DFT results

1. Ge(111), with one H on each top Ge atom, after adsorbing 1.6 HCl per nm², removal of one surface atom as GeCl2(g), 1.25 nm² cell: r2SCAN+rVV10 (remark: not checked against measurements; a rebuilt layer, which a real surface needn't reach; an upper bound) ΔE_rem (minimum over sites found, any ligands supplied by the surface) 2.75 eV
2. OH/H-terminated GaN(10-10) (OH on every top Ga, H on every top N) with 6.1 OH nm⁻² exchanged for Cl, removal of one surface atom as GaCl3(g), 0.99 nm² supercell: HSE06//r2SCAN+rVV10 (remark: not checked against measurements; an upper bound) ΔE_rem (minimum over sites found, any ligands supplied by the surface) 5.20 eV
3. initially bare Si(100), with buckled dimers (p(2×2)), after adsorbing 6.8 I per nm², removal of one surface atom as SiI2(g), 1.18 nm² cell: HSE06//r2SCAN+rVV10 (remark: not checked against measurements; an upper bound) ΔE_rem (minimum over sites found, any ligands supplied by the surface) 4.44 eV
4. 4H-SiC(000-1) surface with every top C atom bearing one H, once 2.0 HCl/nm² have been adsorbed, removal of one surface atom as SiCl(g), 0.98 nm² supercell: HSE06//r2SCAN+rVV10 (remark: not checked against measurements; a rebuilt layer, which a real surface needn't reach; an upper bound; on the hexagonally stacked one of this polytype's two terraces) ΔE_rem (minimum over sites found, any ligands supplied by the surface) 8.74 eV